Simulation summary

Pt₂ZrS₂Se₄ (C2/m) / rVV10 / electron effective mass 0.73 m_e
Sn₂ZrHfO₈ (Immm) / GGA-PBEsol / electron effective mass 0.35 m_e
Zn₂MgCl₆ (C2/m) / r2SCAN+D3(BJ) / electron effective mass 0.47 m_e
In₄TlIBr₄ (Imm2) / GGA-PBEsol (remark: doubtful) / electron effective mass 0.24 m_e